Q: What does RPBE give for the (103) surface of ErPd2Si2 [No. 139]?
A: The DFT (RPBE) adsorption energy for N* is -1.17 eV.

Q: What does RPBE give for the (111) surface of SmRu2B2 [No. 70]?
A: The DFT (RPBE) adsorption energy for N* is -0.86 eV.